Computed values

With ωB97M-V//ωB97X-D3(BJ), we obtain for the gas-phase dissociation V(O)Me⁻ → VMe + O⁻ (remark: not checked against measurements; unsure, as CCSD(T) disagrees) a dissociation energy at 0 K of 5.95 eV.

With ωB97M-V//ωB97X-D3(BJ), we obtain for the gas-phase dissociation NsBu2⁺ (rearranged) → CH3CH2CH(CH3)N⁺ (rearranged) + CH3CHCH2CH3 (parent molecule: di-sec-butylaminyl radical) (remark: not checked against measurements) a dissociation energy at 0 K of 4.84 eV.

Calculations on the gas-phase dissociation PMe2(SMe)⁺ → PMe(SMe)⁺ + CH3 with ωB97M-V//ωB97X-D3(BJ) (remark: not checked against measurements) yield a dissociation energy at 0 K of 2.21 eV.

With ωB97M-V//ωB97X-D3(BJ), we obtain for the gas-phase dissociation Mg(NEt2)(OH)⁻ → Mg(OH)⁻ + NEt2 (remark: not checked against measurements) a dissociation energy at 0 K of 1.98 eV.

With ωB97M-V//ωB97X-D3(BJ), we obtain for the gas-phase dissociation TaMeCl⁻ → TaMe⁻ + Cl (remark: not checked against measurements; a ground state's spin is unsure) a dissociation energy at 0 K of 5.52 eV.

Calculations on the reaction GeF₃(NH₂)⁺(g) → GeF₂(NH₂)(g) + F⁺(g) with ωB97M-V//ωB97X-D3(BJ) (remark: not checked against measurements) yield a dissociation energy at 0 K of 11.96 eV.

With ωB97M-V//ωB97X-D3(BJ), we obtain for the gas-phase dissociation Rh(acac)(C4H6)⁻ → Rh(acac)⁻ + 1,3-C4H6 (acac: acetylacetonato, ligand: butadiene) (remark: not checked against measurements; a ground state's spin is unsure; spin-contaminated) a dissociation energy at 0 K of 2.62 eV.

Calculations on the gas-phase dissociation BEt2Cl⁺ → BEtCl + C2H5⁺ with ωB97M-V//ωB97X-D3(BJ) (remark: not checked against measurements) yield a dissociation energy at 0 K of 2.73 eV.

With ωB97M-V//ωB97X-D3(BJ), we obtain for gas-phase bond cleavage in AsOCl⁻ yielding AsO + Cl⁻ (remark: not checked against measurements) a dissociation energy at 0 K of 1.56 eV.

Calculations on the gas-phase F-loss channel [SiF₃(OSiH₃)]⁺ → [SiF₂(OSiH₃)]⁺ + F with ωB97M-V//ωB97X-D3(BJ) (remark: not checked against measurements) yield a dissociation energy at 0 K of 3.61 eV.

With ωB97M-V//ωB97X-D3(BJ), we obtain for gas-phase bond cleavage in CuF₂⁻ yielding CuF + F⁻ (remark: not checked against measurements) a dissociation energy at 0 K of 3.76 eV.

With ωB97M-V//ωB97X-D3(BJ), we obtain for the fragmentation of gaseous LuS⁺ to Lu⁺ and neutral S (remark: not checked against measurements) a dissociation energy at 0 K of 3.39 eV.